Crystal & Space group & Case & Functional & Remark & Result & observed \\
\hline
monoclinic sodium metabismuthate & C2/m & - & HSE06 & - & calculated minimum direct band gap 2.67 eV; calculated band gap with SOC 2.55 eV & NaBiO3 (R-3): band gap = 2.53 eV \\
tetragonal Ba1 Ir1 Si1 & P4/nmm & - & r2SCAN & - & bulk modulus B 36 GPa & - \\
orthorhombic Au2 Ir1 Pt2 Ru2 & Pnma & - & r2SCAN & - & mass density 18.35 g/cm^3; formation energy ΔEcp relative to the most competing phases 46 meV per atom; atomisation energy per atom 5.40 eV atom⁻¹; DOS at the Fermi level 0.63 per eV per atom & - \\
monoclinic Ga1 La2 O6 Sc1 & P2_1/c & - & r2SCAN & - & ΔEf -3.4 eV atom⁻¹ & - \\
tetragonal Ce1 O4 Pt2 & I4_1/a & - & r²SCAN+U & the magnetic order is undecided & highest magnetic moment on any atom 0.61 μ_B; magnetization 0.07 T; unsigned degree of spin polarisation at EF 85 %; FM stabilisation energy against the most favourable competing order 1 meV per magnetic atom & - \\
Ni3In2Se & R-3m & - & r2SCAN & - & ΔEf -0.1 eV atom⁻¹ & - \\
trigonal B1 Ba2 I1 O3 & P-3m1 & - & r²SCAN+rVV10 & - & bulk modulus B 41 GPa & - \\
Ta3MoS6 & P6322 & - & r²SCAN+D4 & - & mass density 7.86 g/cm^3; formation energy ΔEcp relative to the most competing phases 19 meV per atom; DOS at the Fermi level 0.11 per eV per atom & - \\
tetragonal Al1 Ga1 Li2 Te4 & I-4 & - & the study of doping limits (r²SCAN, against HSE06's band edges) & - & p-type Fermi level limit above Ev 0.24 eV; n-type Fermi-level pinning position below the conduction band edge 0.67 eV; lower of the two doping limits, each measured into the gap from its band edge 0.24 eV & - \\
tetragonal Pt4 Sn1 & P4/m & - & r2SCAN & - & Wulff-averaged surface energy 1.44 J m⁻²; flatness of the equilibrium crystal shape 1; equilibrium crystal shape (ECS) elongation 1; degree of sphericity of the equilibrium crystal habit 0.93; ΔEf (5 nm particle) -0.095 eV atom⁻¹ & - \\
Mg4PtF12 & P21212 & - & r2SCAN & - & mass density 4.27 g/cm^3; formation energy ΔEcp relative to the most competing phases 71 meV per atom; atomisation energy per atom 4.46 eV atom⁻¹ & - \\
cubic Pd9 Sn7 Zr8 & F-43m & - & r2SCAN & - & ΔEf -0.8 eV atom⁻¹ & - \\
tetragonal Fe2 Si2 Sm1 & I4/mmm & (1 0 5) surface plane, no spin & PBEsol & - & work function 3.6 eV & - \\
trigonal Ge1 Sb4 Te4 & P-3m1 & - & r²SCAN+D4 & - & Wulff-averaged surface energy 0.29 J m⁻²; fractional area of the dominant set of symmetry-equivalent faces on the Wulff polyhedron 51 %; flatness of the equilibrium crystal shape 2.43; equilibrium crystal shape (ECS) elongation 1; degree of sphericity of the equilibrium crystal habit 0.79; ΔEf (5 nm particle) 0.016 eV atom⁻¹ & - \\
β-MoGe2 & I4/mmm & - & RPA on RPBE's orbitals, for r²SCAN+rVV10's lowest face & - & surface energy in the random phase approximation 1.92 J m⁻² & - \\
cubic Ag1 Bi1 Nb6 & Pm-3 & - & r2SCAN & - & rigidity modulus 21 GPa; Young's modulus 60 GPa & - \\
orthorhombic Al1 Ga1 Sr2 & Amm2 & (0 0 1) surface plane & r²SCAN+rVV10 & - & E_surf 0.5 J m⁻² & - \\
Tl2BaSiS4 & P21/c & - & HSE06 & - & calculated band gap Eg 3.1 eV & - \\
orthorhombic B3 Fe1 Re1 W2 & Cmcm & - & r2SCAN & - & cell volume per atom 10 Å³ per atom & - \\
hexagonal C4 Sn3 Ta2 Ti4 & P-6m2 & (0001) surface plane & r2SCAN & - & work function 5.0 eV & - \\
orthorhombic Li3 Nb1 Se4 & Pna2_1 & (2 0 1) surface plane & r²SCAN+rVV10 & - & E_surf 0.4 J m⁻² & - \\
orthorhombic B5 Ca1 F3 O7 & Cmc2_1 & (0 1 0) surface plane & r2SCAN & - & E_surf 0.4 J m⁻² & - \\
Cd2AlTaO6 & R-3 & - & r2SCAN & - & cell volume per atom 11 Å³ per atom & - \\
orthorhombic Au1 Cu1 & Cmmm & - & r2SCAN & - & ΔEf -0.1 eV atom⁻¹ & Au1 Cu1 (phase not stated): formation enthalpy = -0.0967 eV/atom (298.15 K) \\
MgSc2Se4 & P21/c & - & r2SCAN & - & mass density 4.39 g/cm^3; formation energy ΔEcp relative to the most competing phases 70 meV per atom; atomisation energy per atom 4.60 eV atom⁻¹ & - \\
tetragonal Ca1 Na2 O4 & I-42d & - & HSE06 & - & ΔEf -1.5 eV atom⁻¹ & - \\
tetragonal Al2 Cs1 Ir6 Sc6 Te2 & P-4m2 & - & r2SCAN & - & specific surface energy of the easiest face in its most favourable termination 0.25 J m⁻²; electron work function for the energetically most favorable surface orientation and termination 1.22 eV & - \\
tetragonal Ba1 O12 Ru6 & P4/n & - & r2SCAN & - & mass density 6.73 g/cm^3; formation energy ΔEcp relative to the most competing phases 13 meV per atom; atomisation energy per atom 5.26 eV atom⁻¹; DOS at the Fermi level 0.30 per eV per atom & - \\
monoclinic Rb3 Se17 Sn4 Y18 & Cm & - & r2SCAN & - & mass density 5.34 g/cm^3; formation energy ΔEcp relative to the most competing phases 15 meV per atom; atomisation energy per atom 4.97 eV atom⁻¹; DOS at the Fermi level 0.26 per eV per atom & - \\
MgGaAlO4 & Imma & (001) surface & r2SCAN & - & E_surf 1.4 J m⁻² & - \\
trigonal Ca1 Ge4 & P-3m1 & - & r2SCAN & - & magnetic moment 0.0 μ_B/atom & - \\
rock-salt CaSe & Fm-3m & - & r²SCAN+rVV10 & - & ΔEf -2.3 eV atom⁻¹ & formation enthalpy = -368.2 kJ/mol (single crystal, 298 K) \\